Within DFT-PBEsol, Ag2C3CuN3SSe2 (Cm) is found to have a low-frequency dielectric constant of 6.2.
Within DFT-PBEsol, Ca2OTe (P4/nmm) is found to have a low-frequency dielectric constant of 14.3.
Within DFT-r2SCAN, Br3ClF4Rb2Sc2 (I4mm) (-4.5% (001) biaxial strain, out-of-plane dimension fixed) is found to have a low-frequency dielectric constant of 7.4.
Within DFT-PBEsol, LaNaSe4Sr2 (P2/m) ((001) plane strained biaxially by -1.5%) is found to have a low-frequency dielectric constant of 13.6.